According to DFT-PBE, a substitutional gold impurity at the copper site in NiAs-type SnCu (25% Au doping) has a density of electronic states g(E) within roughly 0.4 eV on either side of the Fermi level of 0.315 states/eV per atom.
According to DFT-PBEsol, Cu3Pt [Pm-3m, no. 221] (remark: doubtful) has a density of electronic states g(E) within roughly 0.4 eV on either side of the Fermi level of 0.423 states/eV per atom.
At the r2SCAN+rVV10 level, TiAl2 [I4_1/amd, no. 141] shows a density of electronic states g(E) within roughly 0.4 eV on either side of the Fermi level of 0.420 states/eV per atom.
At the revPBE level, a neutral copper vacancy (next to 1 Al and 11 Cu) in Cu3Al [P2_1/m, no. 11] (32-atom supercell) shows a density of electronic states g(E) within roughly 0.4 eV on either side of the Fermi level of 0.280 states/eV per atom.
According to DFT-PBEsol, V3MoO6 [R3, no. 146] has a density of electronic states g(E) within roughly 0.4 eV on either side of the Fermi level of 0.475 states/eV per atom, a spin polarization near EF of 13.59 % and a largest on-site spin moment of 1.224 μB.
According to DFT (LDA), a neutral N vacancy (next to 2 Ta and 4 Ti) in Ti3Ta3C4N2 [P4mm] (48-atom cell) has a density of electronic states g(E) within roughly 0.4 eV on either side of the Fermi level of 0.359 states/eV per atom.
According to PBE+rVV10L, HfTiV2O8 [Cm, no. 8] has a density of electronic states g(E) within roughly 0.4 eV on either side of the Fermi level of 0.242 states/eV per atom, a spin polarization near EF of 90.10 % and a largest on-site spin moment of 1.038 μB.
According to DFT-PBE, alpha-ThSi2-type LaSi2 [I41/amd] has a density of electronic states g(E) within roughly 0.4 eV on either side of the Fermi level of 0.497 states/eV per atom.
At the DFT-r2SCAN level, a substitutional sulfur impurity at the carbon site in Mo3CP2 [R32, no. 155] (1/4 substitution) shows a density of electronic states g(E) within roughly 0.4 eV on either side of the Fermi level of 0.432 states/eV per atom.
According to AM05, ScCo3B2 [P6/mmm] has a density of electronic states g(E) within roughly 0.4 eV on either side of the Fermi level of 0.589 states/eV per atom.
At the DFT-PBE level, In2TeS2 [Imm2, no. 44] shows a density of electronic states g(E) within roughly 0.4 eV on either side of the Fermi level of 0.159 states/eV per atom, a mixing enthalpy with respect to Imm2 In2Te3 and Imm2 In2S3 of 16.55 meV/atom and a maximum zone-centre vibrational frequency of the computational cell of 275.6 cm⁻¹.
According to LDA (VWN), tetragonal WSi2 [I4/mmm] has a density of electronic states g(E) within roughly 0.4 eV on either side of the Fermi level of 0.142 states/eV per atom.
According to DFT (LDA), a 2D sheet of iron monoselenide has a density of electronic states g(E) within roughly 0.4 eV on either side of the Fermi level of 0.698 states/eV per atom.
According to optB88-vdW, ZrMo3Te8 [Pm, no. 6] has a density of electronic states g(E) within roughly 0.4 eV on either side of the Fermi level of 0.538 states/eV per atom.
At the DFT-r2SCAN level, Hf4AuZn [C2/m, no. 12] shows a density of electronic states g(E) within roughly 0.4 eV on either side of the Fermi level of 0.498 states/eV per atom.
According to DFT-PBE, neutral antisite gold on the yttrium sublattice in CsCl-type YAu (32-atom supercell) has a density of electronic states g(E) within roughly 0.4 eV on either side of the Fermi level of 0.644 states/eV per atom.
At the AM05 level, NiAl3 [Cmmm] shows a density of electronic states g(E) within roughly 0.4 eV on either side of the Fermi level of 0.426 states/eV per atom.
According to DFT-PBEsol, a 2D sheet of In2GaSe4 has a density of electronic states g(E) within roughly 0.4 eV on either side of the Fermi level of 0.364 states/eV per atom.
At the DFT-PBE level, SrAu2 [P6/mmm, no. 191] shows a density of electronic states g(E) within roughly 0.4 eV on either side of the Fermi level of 0.329 states/eV per atom.
According to DFT-PBEsol, Ta3NbC4 [Pm-3m] has a density of electronic states g(E) within roughly 0.4 eV on either side of the Fermi level of 0.317 states/eV per atom and a mixing enthalpy with respect to Fm-3m TaC and Fm-3m NbC of -2.524 meV/atom.
According to PBE+SOC, NiCuSi [F-43m] has a density of electronic states g(E) within roughly 0.4 eV on either side of the Fermi level of 0.477 states/eV per atom.
According to DFT-PBE, a substitutional silicon impurity at the beryllium site in antifluorite diberyllium boride (1/32 substitution) has a density of electronic states g(E) within roughly 0.4 eV on either side of the Fermi level of 0.253 states/eV per atom.
According to DFT-r2SCAN, a neutral N vacancy (next to 2 Hf and 4 Ti) in HfTiN [Cmmm] (24-atom cell) has a density of electronic states g(E) within roughly 0.4 eV on either side of the Fermi level of 0.510 states/eV per atom.
According to DFT-r2SCAN, LiInW2O6 [Fm-3m, no. 225] has a density of electronic states g(E) within roughly 0.4 eV on either side of the Fermi level of 0.236 states/eV per atom and a maximum zone-centre vibrational frequency of the computational cell of 819.4 cm⁻¹.